First-principles data

| compound | symmetry | experiment | functional | result |
|---|---|---|---|---|
| tetragonal KHF2 | - | a = 5.67, c = 6.81 Å (tetragonal) | HSE06 | a-axis length 5.684 angstrom; c-axis length 6.840 angstrom |
| H4B2O4 | P21/c | - | optB86b-vdW | a-axis length 7.209 angstrom; unit-cell parameter b 7.637 angstrom; c-axis length 6.927 angstrom; ∠(a, c) 114.63 ° |
| ZnIn2Te4 | No. 82 | a = 6.122, c = 12.24 Å (defect chalcopyrite, 298 K) | HSEsol | a-axis length 6.117 angstrom; c-axis length 12.283 angstrom |
| Li2Pd3B | No. 212 | a = 6.753 Å (filled β-Mn type) | optB86b-vdW | a-axis length 6.778 angstrom |